Calculated properties

With r2SCAN meta-GGA, we obtain for Zr4CuN2 (P2_1/m) a lattice constant a of 3.317 Å, a lattice constant b of 11.66 Å and a lattice constant c of 5.778 Å.
Calculations on Ti4Pt4GeSi3 (I-42m) with r2SCAN meta-GGA yield a lattice constant a of 5.887 Å and a lattice constant c of 11.77 Å.
With DFT (PBEsol), we obtain for Ni3Cu4 (C2/m) a lattice constant a of 8.263 Å, a lattice constant b of 2.479 Å, a lattice constant c of 7.458 Å, a density of 9.402 g/cm³, a mean distance to the nearest neighbour of 2.459 Å and a β of the conventional cell of 95.89 °.
With r2SCAN meta-GGA, we obtain for Ti3AuH3 (Pm-3n) a lattice constant a of 5.270 Å.
Calculations on Ga3Al2N2P3 (I-4m2) with r2SCAN meta-GGA yield a lattice constant a of 3.587 Å, a lattice constant c of 24.94 Å, a density of 3.976 g/cm³, a mean distance to the nearest neighbour of 2.133 Å and a mean distance from N to its 4 nearest neighbours of 2.036 Å.
Calculations on an Al-for-Pt substitution (Al_Pt) in Zr4PtAg (P4/mmm) (substituted fraction x = 1/4) with r2SCAN meta-GGA yield a lattice constant a of 3.270 Å, a lattice constant c of 11.69 Å, a mean distance from the doped site to its 8 nearest neighbours of 2.947 Å and a change in volume per atom of 0.744 %.
Calculations on a S-for-Se substitution (S_Se) (3-fold site) in ScSe5 (Cmcm) (substituted fraction x = 1/30) with r2SCAN+D3(BJ) (remark: doubtful: the cells may differ in a second way, such as a distortion that only some of them made, so their differences needn't come from the stated change) yield a lattice constant a of 3.780 Å, a lattice constant b of 14.43 Å, a lattice constant c of 11.25 Å, a mean distance from the doped site to its nearest neighbour of 2.248 Å and a change in volume per atom of -0.254 %.
Calculations on a Br-for-B substitution (Br_B) in Nb3B2 (P4/mbm) (substituted fraction x = 1/12) with r2SCAN meta-GGA yield a lattice constant a of 6.268 Å, a lattice constant c of 3.335 Å, a mean distance from the doped site to its nearest neighbour of 2.391 Å and a change in volume per atom of 3.195 %.
With r2SCAN meta-GGA, we obtain for Na at a substitutional site (Na_Si) in silicon-III (substituted fraction x = 1/64) a lattice constant a of 6.659 Å, a mean distance from the doped site to its 4 nearest neighbours of 2.762 Å and a change in volume per atom of 0.527 %.
With r2SCAN meta-GGA, we obtain for Ge substituting for Al in Zr6RhAl2 (P-62m) (1 in 6) a lattice constant a of 7.974 Å, a lattice constant c of 3.370 Å, a mean distance from the doped site to its 11 nearest neighbours of 3.033 Å and a change in volume per atom of -0.386 %.
Calculations on Ru6Pt (C2/m) with r2SCAN meta-GGA yield a lattice constant a of 8.925 Å, a lattice constant b of 2.685 Å and a lattice constant c of 8.087 Å.
Calculations on FrAg2CuTe2 (C2/m) with r2SCAN meta-GGA yield a lattice constant a of 9.494 Å, a lattice constant b of 6.125 Å, a lattice constant c of 8.014 Å, a density of 5.399 g/cm³, a mean distance to the nearest neighbour of 2.774 Å and a mean distance from Te to its 3 nearest neighbours of 2.608 Å.
Calculations on RuPd7 (Fm-3m) with DFT (PBEsol) yield a lattice constant a of 7.719 Å.
Calculations on a Pb-for-In substitution (Pb_In) in Zr6PdIn (Pm-3) (substituted fraction x = 1/4) with r2SCAN meta-GGA yield a lattice constant a of 5.556 Å, a mean distance from the doped site to its 12 nearest neighbours of 3.135 Å and a change in volume per atom of 0.285 %.
With r2SCAN meta-GGA, we obtain for a Ga-for-Si substitution (Ga_Si) (site 5 of 6) in Ti3VSi8 (C2) (substituted fraction x = 1/24) a lattice constant a of 3.502 Å, a lattice constant b of 13.32 Å, a lattice constant c of 7.131 Å, a mean distance from the doped site to its 8 nearest neighbours of 2.623 Å and a change in volume per atom of 0.352 %.
Calculations on Ba3Sr (P-6m2) with r2SCAN meta-GGA yield a lattice constant a of 4.455 Å, a lattice constant c of 14.80 Å, a density of 3.262 g/cm³, a mean distance to the nearest neighbour of 4.455 Å and a shortest distance between two atoms of 4.455 Å.